DFT results

strontium metavanadate (space group C2/m, monoclinic) by PET-OMAD-S+D3(BJ) (machine-learned potential) → compression modulus 90 GPa
Sc2GaF9 (space group P-3m1, trigonal) by LDA (remark: doubtful) → direction-averaged hole mass m_h (harmonic mean) 3.116 m_0
PtCu (space group I41/amd, tetragonal) by GGA-PBEsol → volume per atom 13 Å3/atom
Mg3CdSn2O8 (space group Pm, monoclinic) by r2SCAN+D3(BJ)-ATM → maximum zone-centre vibrational frequency of the computational cell 695.9 1/cm, excess enthalpy over a mechanical mixture of Pbam Cd2SnO4 and Pbam Mg2SnO4 24.49 meV per atom
Au2Rh2Ge2Se7S (space group Cm) by MACE-MPA-0 (machine-learned potential) → polycrystalline shear modulus in the Voigt-Reuss-Hill approximation 21.26 GPa, VRH Young's modulus 58.27 GPa, maximum zone-centre vibrational frequency of the computational cell 306.6 1/cm, excess enthalpy over a mechanical mixture of Imma AuRhGeS4 and Imma AuRhGeSe4 -1.333 meV per atom, Poisson's ratio from the Hill-averaged bulk and shear moduli 0.370, isotropic aggregate V_P 3.777 km s⁻¹
Ca2MnWO6 (space group P21/c, monoclinic), Nb replacing W (Nb_W), 1 in every 4 substituted by r²SCAN (remark: not the ground state) → lattice parameter a 5.438 Å, b lattice parameter 5.647 Å, unit-cell edge length c 9.425 Å, mean distance between the dopant and its 6 nearest neighbours 1.995 Å, change in cell volume per atom -0.787 %
tetragonal SrHfO3 (space group I4/mcm) by HSE06 → enthalpy of formation -3.5 eV/atom; vs lab value: SrHfO3 (monoclinic): formation enthalpy -1827 kJ/mol, or -3.787 eV/atom
MgZn2WN4 (space group I-42m, tetragonal) by HSE06 → lattice parameter a 4.704 Å, unit-cell edge length c 9.000 Å, mass per unit volume 6.587 g/cm^3, nearest-neighbor distance averaged over all atoms 1.937 Å, minimum atomic pair distance r_min 1.862 Å
Sr4Ca3Au2(0 1 0) (space group C2/m, monoclinic), 6.2-Å-thick slab by HISS → calculated bandgap 0.0 eV
barium iridate(10-10) (space group P63mc, hexagonal), 9.9-Å-thick slab by r2SCAN+D3(BJ) → surface energy per unit area 0.7 J/m²
HfPt4S4Se6 (space group C2/m, monoclinic), neutral vacancy on the S sublattice (V_S) (next to 2 Hf and 1 Pt), 30-atom supercell, referenced to the pure elements by r2SCAN+D3(BJ) → E_f 2.5 eV
CuAg3Mo2Te8 (space group F222) by r2SCAN+rVV10 → excess enthalpy over a mechanical mixture of P-42m Cu2MoTe4 and P-42m Ag2MoTe4 0.015 meV per atom